Simulation summary

- NaGaO₂ in R3̄m, under biaxial strain of +3% in the (0001) plane: HSE06 lowest optical phonon at the zone centre (negative if imaginary) 160.8 cm⁻¹
- ZrMo₂SiC₄ in P3m1, under biaxial strain of -0.5% in the (101̄0) plane: PET-OMat-S (machine-learned potential) energy relative to the unstrained cell 0.562 meV/atom, mean in-plane stress, positive in tension -1.356 GPa
- Sc₆Sn₂C in P3̄m1: r2SCAN density of states within about 0.2 eV of the Fermi level 1.210 states/eV per atom
- Cd3ZnSe4 in Amm2: DD-RSH-CAM calculated band gap 2.0 eV
- TaNiCu4 in F-43m: optB88-vdW density of states within about 0.4 eV of the Fermi level 0.496 states/eV per atom
- V₂Nb₂CN₃ in Pmm2: r2SCAN density 7.181 g/cm³, mean distance to the nearest neighbour 2.143 Å, lattice constant a 2.770 Å, lattice constant b 2.883 Å, lattice constant c 9.894 Å, mean distance from the V site to its 6 nearest neighbours 2.135 Å
- ZnSiAsP in I212121: SOGGA (remark: doubtful) mean electronic relative permittivity 11.91, long-wavelength refractive index (mean over directions) 3.451
- Cs₄PI in R3̄m: PBEsol calculated smallest direct gap 0.376 eV
- TaMoAs2 in Imm2, +1% biaxial strain in the (100) plane: PBEsol phonon-limited resistivity at 300 K 26 μΩ cm
- SrCaLi2HfSe5 in Cm: MACE-MPA-0+D3(BJ) (machine-learned potential) transverse speed of sound in a polycrystal 2.311 km/s, elastic Debye temperature 270.5 K
- AuCuSb₂ in Amm2: MS-PBEl density of states within about 0.2 eV of the Fermi level 0.322 states/eV per atom, mean Fermi velocity 7.970 10⁵ m/s
- RuIr₂CuAl₄ in P4mm: PBEsol formation energy -0.7 eV per atom
- B₇N₄As₃ in I4̄m2: r2SCAN (remark: without LO-TO splitting) highest zone-center phonon 1026 cm⁻¹
- Cd₄SSeTe₂ in R3m: LDA (remark: doubtful: it includes the strain energy of another functional's geometry) formation energy -0.4 eV per atom
- Au₂Cd₃ in P3̄m1: HSE03 calculated band gap 0.0 eV
- BaPtInSn2 in Imm2, +0.8% biaxial strain in the (001) plane: HSE06 calculated band gap 0.0 eV